When a neutral S monovacancy (next to 2 Au) in LaAuS₂ (Pc, #7) (32-atom cell, from the pure elements) is calculated with LDA (remark: doubtful: it includes the strain energy of another functional's geometry), the formation energy E_f is 2.7 eV.

We ran r2SCAN on a neutral Ca-on-Y antisite defect in CaYAgCu (F4̄3m, #216) (32-atom cell, from the pure elements) and found that its formation energy E_f is 0.1 eV.

When a neutral Co interstitial in CoTeBr (C2/m) (36-atom cell, from the pure elements) is calculated with r2SCAN (remark: doubtful: it includes the strain energy of another functional's geometry), the formation energy E_f is 1.5 eV.

We ran SevenNet-0 (machine-learned potential) on a neutral B interstitial in Mg5LaY2 (I4/mmm) (40-atom cell, from the pure elements) and found that its formation energy E_f is 0.2 eV.